Calculated properties

When an O atom (bonded to 1 In, 1 Ga and 2 Zn; 3.28 Å from the defect) at an O vacancy (charge 0; the missing O was bonded to 1 Ga and 2 Zn; nearest metals Ga at 1.4 Å, Zn at 1.6 Å, Zn at 2.4 Å, Zn at 3.2 Å and In at 3.5 Å) in low-density a-InGaZnO4 model with ρ = 5.24 g·cm⁻³ is calculated with DFT-r2SCAN (remark: such values missed their lab check; a learned potential made the glass), the quadrupole coupling C_Q of ¹⁷O is -2.73 MHz and the field-gradient asymmetry η is 0.70.